Computed values

SnIrS (P2₁/c), conduction electrons; HSE06 + SOC; peak relaxation-time-normalized power factor at 300 K: 9.1 ×10¹⁰ W/(m K² s); peak relaxation-time-normalized power factor at 600 K: 26 ×10¹⁰ W/(m K² s); peak relaxation-time-normalized power factor at 900 K: 46 ×10¹⁰ W/(m K² s)
AsTeCl (P3m1), at 300 K; r2SCAN+rVV10; phonon frequency at which cumulative κ_lat reaches 50% of the total: 48 1/cm; phonon frequency at which cumulative κ_lat reaches 90% of the total: 117 1/cm
spinel magnesium gallate, conduction electrons; HSE06 + SOC; thermoelectric power (TEP) at 300 K with doping of 1e+18 per cubic centimetre: -343 uV/K; thermoelectric power (TEP) at 300 K with doping of 1e+19 per cubic centimetre: -160 uV/K; thermoelectric power (TEP) at 300 K with doping of 1e+20 per cubic centimetre: -44 uV/K
Th₂PON (P3m1); r2SCAN; Th RMS displacement per axis at 0 K: 0.026 angstrom; P RMS displacement per axis at 0 K: 0.048 angstrom; O RMS displacement per axis at 0 K: 0.057 angstrom; N RMS displacement per axis at 0 K: 0.056 angstrom
Ca₂CdP₂ (Cmc2₁); r2SCAN (remark: signs depend on the cell's orientation); ionic Pockels tensor component r33^ion: 0.77 pm/V; ionic Pockels tensor component r23^ion: 0.38 pm/V; ionic Pockels tensor component r51^ion: -0.35 pm/V; ionic Pockels tensor component r13^ion: 0.74 pm/V; ionic Pockels tensor component r42^ion: -0.42 pm/V
TlMo₃Te₃ (P6₃/m), conduction electrons; r2SCAN + SOC (remark: The undoped crystal's own electrons and holes change the coefficient by 10 μV/K or more up to 10²⁰ per cm³ at 300 K, up to 10²¹ at 600 K and up to 10²¹ at 900 K, and the second set's often at heavier doping and lower temperature too. Those values, of which some even have their sign reversed, hang on the overlap, and on giving electrons and holes the same relaxation time. r2SCAN can close a real gap. HSE06 gives these bands no gap); thermoelectric power (TEP) at 900 K with doping of 1e+18 per cubic centimetre: -2 uV/K; thermoelectric power (TEP) at 900 K with doping of 1e+19 per cubic centimetre: -2 uV/K; thermoelectric power (TEP) at 900 K with doping of 1e+20 per cubic centimetre: -3 uV/K; thermoelectric power (TEP) at 900 K with doping of 1e+21 per cubic centimetre: -21 uV/K
Mg₂Rh₅GaB₂ (P4/mbm); r2SCAN; phonon free energy at 50 K: 46 meV atom⁻¹; phonon free energy at 100 K: 44 meV atom⁻¹; phonon free energy at 200 K: 32 meV atom⁻¹; phonon free energy at 298 K: 10 meV atom⁻¹; phonon free energy at 600 K: -98 meV atom⁻¹; phonon free energy at 1000 K: -298 meV atom⁻¹
Pd₅InAs (P4/mmm); r2SCAN; phonon energy at 50% accumulation of the 77 K electrical resistivity: 11 meV
ThCN (C2/m); r2SCAN; Th RMS displacement per axis at 0 K: 0.027 angstrom; C RMS displacement per axis at 0 K: 0.072 angstrom; N RMS displacement per axis at 0 K: 0.055 angstrom
HgAl₂Te₄ (I4̄); r2SCAN and r2SCAN+rVV10 (remark: signs depend on the cell's orientation); ionic Pockels tensor component r41^ion: -2.02 pm/V; ionic Pockels tensor component r63^ion: -1.22 pm/V; ionic Pockels tensor component r51^ion: -0.01 pm/V; ionic Pockels tensor component r13^ion: -0.20 pm/V
CaSiAs2 (I-42d); r2SCAN; max. polar LO freq.: 438 1/cm
ZrTi2N (Cmmm); r2SCAN; electrical resistivity along the a axis at 300 K: 32 μΩ-cm; electrical resistivity along the b axis at 300 K: 18 μΩ-cm; c-axis resistivity at 300 K: 16 μΩ-cm